## MoMnFeAl (space group P4mm), +2.4% isotropic strain within the (100) plane
MACE-MPA-0 (machine-learned potential) results
strain energy: 11.48 meV per atom
direction-averaged in-plane stress σ_ip (positive for tension): 5.854 GPa

## Ta3Rh5 (space group Cmmm), +1.6% isotropic strain within the (001) plane
MACE-MPA-0 (machine-learned potential) results
V/N: 15.7 A^3/atom

## WS3 (space group P6/mmm)
DFT-PBEsol results
E_f: -0.09 eV per atom

## EuMn2Bi2 (space group P-3m1)
DFT-r2SCAN results
remark: not the ground state
DOS near E_F (about ±0.2 eV): 0.556 states/eV per atom
spin polarization near E_F: -8.61 %
Voigt–Reuss–Hill shear modulus: 21.56 GPa
Hill Young's modulus E_H: 54.54 GPa
elastic stiffness c11: 69.69 GPa
elastic stiffness c12: 24.69 GPa

## K2ZnGeCl6 (space group R3)
DFT-HSE06 results
E_f: -1.48 eV per atom

## Ca3Mg2Cu2P4 (space group P-3m1)
DFT-PBEsol results
Voigt–Reuss–Hill shear modulus: 49.88 GPa
Hill Young's modulus E_H: 121.1 GPa
elastic stiffness c11: 158.4 GPa
elastic stiffness c12: 47.72 GPa
elastic stiffness c13: 34.73 GPa

## CaNi2AgZn2 (space group P-3m1)
DFT (LDA) results
calculated VBM–CBM gap: 0.00 eV

## Rb2TeO2F4 (space group I4/m)
DFT-HSE06 results
E_f: -2.11 eV per atom

## LaCoAl5 (space group P4/mmm)
DFT-HSE06 results
V/N: 18.3 A^3/atom

## Ca6S5Se (space group C2/m), -3% uniaxial strain along [100]
DFT-HSE06 results
calculated VBM–CBM gap: 3.13 eV

## FeGa2Si (space group P6_3/mmc)
HISS results
calculated VBM–CBM gap: 0.00 eV

## BeCdZn2S4 (space group R3m), -3% isotropic strain within the (0001) plane
DFT-r2SCAN results
V/N: 18.8 A^3/atom

## CaMn2NAs (space group Cmcm)
PET-OMat-S (machine-learned potential) results
remark: not the ground state
E_f: -0.67 eV per atom

## InGaNAs (space group Pmn2_1)
MS2 results
remark: doubtful: it includes the strain energy of another functional's geometry
E_f: -0.08 eV per atom

## Mg2AgGaTe4 (space group I-42m), [001] axis strained by +4.5%, remaining dimensions unchanged
TM results
strain energy: 10.76 meV per atom
applied uniaxial stress (σ > 0 for tension): 2.139 GPa

## NbVPt8 (space group Cmmm)
SCAN+rVV10 results
V/N: 14.7 A^3/atom